Computed values

bixbyite indium oxide, fluorine-on-oxygen substitution, in the q = +1 charge state by DFT-HSE06 → distance from F to In (the nearest In) 2.22 Å, stretching force constant between F and In (the nearest In) 2.7 eV/Å², distance from F to In (the 2nd nearest In) 2.29 Å, stretching force constant between F and In (the 2nd nearest In) 1.4 eV/Å², distance from F to In (the 3rd nearest In) 2.37 Å, stretching force constant between F and In (the 3rd nearest In) 0.4 eV/Å²
zinc-blende indium phosphide, interstitial fluorine, in the q = -1 charge state by DFT-PBEsol → distance from F to In (the 4 nearest In) 2.42 Å, stretching force constant between F and In (the 4 nearest In) 0.5 eV/Å², distance from F to P (the 6 nearest P) 3.05 Å, stretching force constant between F and P (the 6 nearest P) 1.3 eV/Å²